DFT results

Calculations on an O atom (bonded to 1 In and 2 Ga; 2.65 Å from the defect) at an O vacancy holding one H (charge +1; as H on metal; the missing O was bonded to 2 In, 1 Ga and 1 Zn; nearest metals Ga at 2.0 Å, In at 2.0 Å, In at 2.5 Å, Zn at 2.8 Å and Zn at 3.5 Å) in amorphous InGaZnO4 of low density (4.75 g/cm³) with HSE06 on r2SCAN geometries (remark: such values missed their lab check; a learned potential made the glass) yield a ¹⁷O QCC (C_Q) of -5.09 MHz.